Crystal, Symmetry, Case, Theory, Result
hexagonal CdAl, P-6m2, 3 + 3 superlattice, MS0, density of states N(E) averaged over approximately EF ± 0.4 eV 0.356 states/eV per atom
rhombohedral AgMg3Ba2, R-3m, -, SevenNet-l3i5 (machine-learned potential), Hill shear modulus 10.33 GPa; E_VRH 27.01 GPa; c11 35.97 GPa; c12 17.15 GPa; c13 16.26 GPa; c33 38.25 GPa